Q: What does r²SCAN with HSE06 band edges give for a Mg dopant on a Cu site in stannite Cu₂HgGeS₄ (Δμ at the growth limit of lowest defect ΔH_f)?
A: The formation energy with Fermi level at valence band top (charge +1) is -0.08 eV and the formation energy with Fermi level at valence band top (charge 0) is 1.00 eV.

Task: estimate the r2SCAN result for the (110) Gd₂Au₂Sn surface (space group #127) (terminated by Gd over Au).
Answer: work function 3.28 eV

Q: What does r²SCAN with HSE06 band edges give for Al on Zn's site in ilmenite-type ZnTiO3 (space group R-3) (in the growth that favours it most) (remark: further charges may be stable)?
A: The formation energy with Fermi level at valence band top (charge +1) is -2.87 eV and the formation energy with Fermi level at valence band top (charge 0) is 1.19 eV.

Q: What does r²SCAN with HSE06 band edges give for a Ca-on-Cu antisite defect in CaCuN (space group #131) (Δμ at the growth limit of lowest defect ΔH_f) (remark: further charges may be stable)?
A: The formation energy with Fermi level in mid gap is 1.32 eV.